Simulation summary

DFT-r2SCAN run on MnHfF6 (Fm-3m) finished: degree of spin polarisation of a current flowing in the best direction = 0.0 %, largest altermagnetic band splitting = 0.00 eV, average AM spin splitting = 0.000 eV
DFT-r2SCAN run on CoMnO4 (#109) finished: degree of spin polarisation of a current flowing in the best direction = 0.0 %, largest altermagnetic band splitting = 0.00 eV, average AM spin splitting = 0.000 eV, altermagnetic (AM) stabilisation energy ΔE = min(E_non-AM) − min(E_AM) = -6.6 meV per magnetic atom
DFT-r2SCAN run on Li2Mn2O3 (#139) finished: degree of spin polarisation of a current flowing in the best direction = 0.0 %, largest altermagnetic band splitting = 0.00 eV, average AM spin splitting = 0.000 eV, altermagnetic (AM) stabilisation energy ΔE = min(E_non-AM) − min(E_AM) = -55.0 meV per magnetic atom
r²SCAN+U run on NiO(OH) (#8) finished: degree of spin polarisation of a current flowing in the best direction = 0.0 %, largest altermagnetic band splitting = 0.00 eV, average AM spin splitting = 0.000 eV
r²SCAN+U run on CoSO4·H2O (C2/c) finished: degree of spin polarisation of a current flowing in the best direction = 0.0 %, largest altermagnetic band splitting = 0.00 eV, average AM spin splitting = 0.000 eV, altermagnetic (AM) stabilisation energy ΔE = min(E_non-AM) − min(E_AM) = -2.3 meV per magnetic atom
DFT-r2SCAN run on MnCN2 (#166) finished: degree of spin polarisation of a current flowing in the best direction = 0.0 %, largest altermagnetic band splitting = 0.00 eV, average AM spin splitting = 0.000 eV
r²SCAN+U run on TiF3 (#15) finished: degree of spin polarisation of a current flowing in the best direction = 0.0 %, largest altermagnetic band splitting = 0.00 eV, average AM spin splitting = 0.000 eV, altermagnetic (AM) stabilisation energy ΔE = min(E_non-AM) − min(E_AM) = -11.2 meV per magnetic atom
DFT-r2SCAN run on CuPdO2 (#98) finished: degree of spin polarisation of a current flowing in the best direction = 0.0 %, largest altermagnetic band splitting = 0.00 eV, average AM spin splitting = 0.000 eV, altermagnetic (AM) stabilisation energy ΔE = min(E_non-AM) − min(E_AM) = -3.7 meV per magnetic atom
DFT-r2SCAN run on Li2MnF5 (#15) finished: degree of spin polarisation of a current flowing in the best direction = 0.0 %, largest altermagnetic band splitting = 0.00 eV, average AM spin splitting = 0.000 eV, altermagnetic (AM) stabilisation energy ΔE = min(E_non-AM) − min(E_AM) = -0.5 meV per magnetic atom
r²SCAN+U+rVV10 run on TiCl3 (#15) finished: degree of spin polarisation of a current flowing in the best direction = 0.0 %, largest altermagnetic band splitting = 0.00 eV, average AM spin splitting = 0.000 eV, altermagnetic (AM) stabilisation energy ΔE = min(E_non-AM) − min(E_AM) = -15.6 meV per magnetic atom
r²SCAN+U run on Mn2GeO6 (#136) finished: degree of spin polarisation of a current flowing in the best direction = 0.0 %, largest altermagnetic band splitting = 0.00 eV, average AM spin splitting = 0.000 eV, altermagnetic (AM) stabilisation energy ΔE = min(E_non-AM) − min(E_AM) = -3.7 meV per magnetic atom
r²SCAN+U+rVV10 run on Mn2FeCl6 (#12) finished: degree of spin polarisation of a current flowing in the best direction = 0.0 %, largest altermagnetic band splitting = 0.00 eV, average AM spin splitting = 0.000 eV
DFT-r2SCAN run on NaPrCr2O6 (#65) finished: degree of spin polarisation of a current flowing in the best direction = 0.0 %, largest altermagnetic band splitting = 0.00 eV, average AM spin splitting = 0.000 eV, altermagnetic (AM) stabilisation energy ΔE = min(E_non-AM) − min(E_AM) = -84.8 meV per magnetic atom
r²SCAN+rVV10 run on KMnHO (Cmce) finished: degree of spin polarisation of a current flowing in the best direction = 0.0 %, largest altermagnetic band splitting = 0.00 eV, average AM spin splitting = 0.000 eV, altermagnetic (AM) stabilisation energy ΔE = min(E_non-AM) − min(E_AM) = -115.0 meV per magnetic atom
DFT-r2SCAN run on Li3OsO4 (#14) finished: degree of spin polarisation of a current flowing in the best direction = 0.0 %, largest altermagnetic band splitting = 0.00 eV, average AM spin splitting = 0.000 eV, altermagnetic (AM) stabilisation energy ΔE = min(E_non-AM) − min(E_AM) = -3.6 meV per magnetic atom
r²SCAN+U run on Mn3O2F4 (P42/mnm) finished: degree of spin polarisation of a current flowing in the best direction = 0.0 %, largest altermagnetic band splitting = 0.00 eV, average AM spin splitting = 0.000 eV, altermagnetic (AM) stabilisation energy ΔE = min(E_non-AM) − min(E_AM) = -18.7 meV per magnetic atom